DFT results

r2SCAN on HSE06 geometries run on AlN, Ca_Al-Ca_Al associate, charge 0, spin 1, about C1 symmetry, nucleus: Al with 4 N at 1.85 to 1.90 Å, 3.45 Å from the atom with the most spin (remark: the isotropic part lacks core polarization) finished: isotropic ²⁷Al hyperfine coupling a = -14.0 MHz, axial ²⁷Al hyperfine coupling b (A∥ = a + 2b) = 0.27 MHz